Calculated properties

r2SCAN+rVV10 predicts that a gain peak (mostly the Si-H stretch of SiH bonded to three Si; the lower in wavenumber of 2 such) in the infrared difference spectrum (after less before, reacting groups only, field normal to the surface, 20 cm-1 line width) of the step N-H* + MoO2Cl2 → N-MoO2Cl* + HCl on Si(100)-(2×1) with coadsorbed NH₂ and H (one pair per dimer, all NH₂ along one edge of the dimer row) (cell area 1.2 nm²) (remark: not checked against measurements; this method's intensities are noisy on Si and Ge, and weak ones by twofold or more; the product may have lower forms) has an infrared intensity per cell of a single line as high as the gain peak of 12 km/mol.